DFT results

Compound & Symmetry & System & Theory & Remark & Isotropic hyperfine parameter a for zirconium-91 [MHz] \\
\hline
α-quartz SiO2 & P3221 & Zr on Si's site next to interstitial Li, charge 0, spin 1/2, about C2 symmetry, nucleus: Zr with 4 O at 1.95 to 2.08 Å, part of the defect and with the most spin & DD-PBE0 on HSE06 geometries & hardly checked against measurements for such a metal; much of the isotropic part may be the PAW potential's error; the isotropic part is numerically unsure by about 3 MHz; the orbital term is left out, and may be large; the isotropic part lacks core polarization & -191 \\
m-zirconium oxide & - & scandium replacing zirconium, charge +1, spin 1, about C1 symmetry, nucleus: Zr with 7 O at 2.06 to 2.25 Å, 2.19 Å from the atom with the most spin & DD-PBE0 on HSE06 geometries & a lower, rearranged state exists; the isotropic part is numerically unsure by about 3 MHz; the isotropic part lacks core polarization & 5.16 \\
HZO & #7 & magnesium-strontium pair (Mg(Hf)–Sr(Hf)), polar orthorhombic phase, Hf and Zr in alternate (001) planes, charge -1, spin 1/2, about C1 symmetry, nucleus: Zr with 7 O at 2.04 to 2.50 Å, 3.46 Å from the atom with the most spin & r2SCAN on HSE06 geometries & this charge is never the stable one; the isotropic part is numerically unsure by about 3 MHz; the isotropic part lacks core polarization; in a test radical the isotropic part was over 25% off the all-electron value & 5.02 \\
bixbyite yttrium(III) oxide & - & zirconium-vacancy pair (Zr(Y)–Va(O)), charge 0, spin 1/2, on the Y site with 6 O at a mean 2.28 Å, about C1 symmetry, nucleus: Zr with 5 O at 2.08 to 2.32 Å, part of the defect and with the most spin & HSE06 hybrid DFT & the isotropic part is numerically unsure by about 3 MHz; the isotropic part lacks core polarization & -23.3 \\
ZrSiO4 & I41/amd & La on Zr's site next to N on O's site, charge 0, spin 1, about Cs symmetry, nucleus: Zr with 7 O at 2.05 to 2.30 Å and 1 N at 2.29 Å, 2.29 Å from the atom with the most spin & r2SCAN on HSE06 geometries & the ground state is unsure; the isotropic part is numerically unsure by about 3 MHz; the isotropic part lacks core polarization; in a test radical the isotropic part was over 25% off the all-electron value & 10.3 \\
monoclinic hafnium dioxide & - & zirconium-oxygen pair (Zr(Hf)–O(i)), charge -1, spin 1/2, about C1 symmetry, nucleus: Zr with 8 O at 2.06 to 2.38 Å, part of the defect, 2.35 Å from the atom with the most spin & PBEsol on HSE06 geometries & this charge is never the stable one; the isotropic part is numerically unsure by about 3 MHz; the isotropic part lacks core polarization & 4.40 \\